Calculations on the (102) surface of MgZr2N3 in Pnma with r2SCAN yield a work function of 2.34 eV.
With r2SCAN, we obtain for the (100) surface of Lu2Ag2Sn in P4/mbm a work function of 4.19 eV.
Calculations on the (11-20) surface of Zr5Pb3 in P63/mcm with r²SCAN+rVV10 yield a work function of 4.45 eV.
With r2SCAN, we obtain for the (10-12) surface of Ni2ZrGe in P63/mmc a work function of 3.99 eV.
With r2SCAN, we obtain for the (10-10) surface of Sc2Co3Ir in P63/mmc a work function of 3.38 eV.
Calculations on the (0001) surface of Fe4CoAl2 in R-3m with r2SCAN yield a work function of 4.34 eV.
With r2SCAN, we obtain for the (110) surface of gamma-TiCu in P4/nmm a work function of 4.46 eV.
Calculations on the (121) surface of TaGe in Immm with r2SCAN yield a work function of 4.24 eV.
Calculations on the (001) surface of Lu5Pd2Bi in I4/mcm with r2SCAN yield a work function of 3.79 eV.
With RPBE, we obtain for the (111) surface of Pd2AuHg in Fm-3m a work function of 4.46 eV.
Calculations on the (001) surface of Mg4NiSn in Immm (spin-unpolarized) with r2SCAN yield a work function of 4.09 eV.
Calculations on the (31-1) surface of Pd5S2 in C2/c with r2SCAN yield a work function of 5.00 eV.
With r2SCAN, we obtain for the (11-20) surface of YGaGe in P63/mmc a work function of 4.05 eV.
With r²SCAN+D4, we obtain for the (0001) surface of CuPt2Te6 in P-31m a work function of 4.88 eV.
With r2SCAN, we obtain for the (001) surface of Ca2Pd5As2 in P4/mmm a work function of 2.50 eV.
With r2SCAN, we obtain for the (20-21) surface of PrPd3Zn2 in P6/mmm a work function of 3.82 eV.